Task: estimate the GGA-PBE result for arsenopyrite FeAsS (+1% biaxial strain in the (100) plane).
Answer: mean electron effective mass 2.87 m_e

Task: estimate the WC result for TiSiC2 [No. 160] (+2% biaxial strain in the (0001) plane) (remark: doubtful).
Answer: mean electron effective mass 0.97 m_e

Task: estimate the GGA-PBE result for Pb4SSe2Te [Pm].
Answer: mean electron effective mass 0.53 m_e

Task: estimate the GGA-PBEsol result for Zn5S3Se2 [No. 160] (+1.5% shear strain between [11-20] and [1-100]).
Answer: mean electron effective mass 0.14 m_e

Task: estimate the GGA-PBE result for LaLuSe3 [No. 11].
Answer: mean electron effective mass 0.58 m_e

Task: estimate the rev-vdW-DF2 result for InGaSe2 [No. 160] (remark: doubtful: the gap is so narrow that the bands may be inverted).
Answer: mean electron effective mass 0.06 m_e

Task: estimate the GGA-PBE result for AlVO4 [No. 119] (+1% biaxial strain in the (100) plane) (remark: doubtful).
Answer: mean electron effective mass 0.45 m_e

Q: What does GGA-PBE give for Cd3ZnSe4 [No. 156] (+4.5% shear strain between [11-20] and [1-100])?
A: The mean electron effective mass is 0.06 m_e.